Computed values

- Tl3Y(PO4)2 (P-3m1): r2SCAN principal component of the electric field gradient at the yttrium site 1.58 ×10²¹ V/m², asymmetry parameter of the electric field gradient at Y 0.00, principal component of the electric field gradient at the phosphorus site -1.80 ×10²¹ V/m², asymmetry parameter of the electric field gradient at P 0.00
- K2TlRh3F12 (R-3m): r2SCAN principal component of the electric field gradient at the rhodium site -12.4 ×10²¹ V/m², asymmetry parameter of the electric field gradient at Rh 0.06